| Compound | Symmetry | Theory | Remark | Result |
|---|---|---|---|---|
| BaSnCO | P3m1 | SevenNet-0 (machine-learned potential) | - | elastic constant C11 111.3 GPa; elastic constant C12 54.15 GPa; elastic constant C13 52.48 GPa; elastic constant C33 116.1 GPa; elastic constant C44 -6.91 GPa |
| NbBGe₂ | R3m | PET-OMat-S (machine-learned potential) | - | elastic constant C11 180.8 GPa; elastic constant C12 84.87 GPa; elastic constant C13 54.61 GPa; elastic constant C33 138.2 GPa; elastic constant C44 -114.4 GPa |
| Cu₂NiBi | Fm-3m | SevenNet-l3i5 (machine-learned potential) | doubtful: the cell is unstable against strain in DFT | elastic constant C11 81.49 GPa; elastic constant C12 118.7 GPa; elastic constant C44 17.35 GPa |
| TaNb₂VC₃ | R3m | MACE-MPA-0 (machine-learned potential) | - | elastic constant C11 478.4 GPa; elastic constant C12 183.3 GPa; elastic constant C13 176.5 GPa; elastic constant C33 325.7 GPa; elastic constant C44 -16.86 GPa |